First-principles data

According to r2SCAN, an Cu atom dissolved interstitially in amorphous HfO2 (in the +2 charge state, mean over the most stable site of each cell) (remark: a learned potential made the glass) has an atoms-in-molecules (AIM) charge on Cu of 1.14 e and a total spin moment M_tot of 1 μ_B.

At the r²SCAN+rVV10 level, a C atom (bonded to 3 H and Al; one of 3 alike) of intact adsorbed AlMe3 on AlN(0001) surface with 3/4 of the topmost Al atoms terminated by NH2 and the remaining 1/4 by NH3 (surface coverage 1.00 nm⁻²) (remark: the slab has an unscreened polarization field) shows a shortest C–H bond length of 1.09 Å, a d_max(C–H) of 1.10 Å, a d(C–Al) of 1.99 Å and a vertical offset Δz from the highest non-H atom of the pre-adsorption surface of 2.8 Å.